We ran r2SCAN on AcTaO4 (actinium tantalum oxide) (P21/c) and found that its mass per unit volume is 9.34 g/cm3, its E_hull (compound itself excluded from the hull) is 34 meV per atom and its cohesive energy is 7.28 eV atom⁻¹.

When CuGa3As2Te2 (P-4m2) is calculated with Boltzmann equation in r2SCAN+rVV10, the off-diagonal fraction κ_OD/κ_L at room temperature (BTE, r2SCAN) is 0.48 %, the κ_L anisotropy (max/min) at room temperature from the r²SCAN phonon BTE is 1.58, the minimum over directions of the lattice thermal conductivity κ_l at room temperature from r2SCAN Boltzmann transport is 9.88 W/mK, the average phonon linewidth-to-frequency ratio at room temperature from the Boltzmann transport equation with r2SCAN is 0.69 % and the average lattice thermal conductivity at room temperature from the Boltzmann transport equation with r2SCAN is 13.74 W/mK.

We ran r2SCAN+rVV10 on Ba7Sn4Sb3O21 (R-3m) and found that its bulk elastic modulus is 154 GPa.

When Ge4SeS7 (C2/c) is calculated with r2SCAN, of the electrons alone, at long wavelengths, the double refraction is 0.227 and the index of refraction is 2.253.

We ran r2SCAN on PbSbTe3 (Cm) and found that its shear modulus μ is 13 GPa and its Young's modulus (Y) is 35 GPa.

We ran r2SCAN on Er4Co3B16 (erbium cobalt boride) (Pmm2) and found that its formation energy from the elements is -0.55 eV atom⁻¹.

When CdMn4S5 (cadmium manganese sulfide) (I4/m) is calculated with r2SCAN, the volume is 17.9 Å3/atom.

When BiAuS2 (bismuth gold sulfide) (P3m1) is calculated with rev-vdW-DF2, the mass per unit volume is 8.04 g/cm3 and the E_hull (compound itself excluded from the hull) is 159 meV per atom.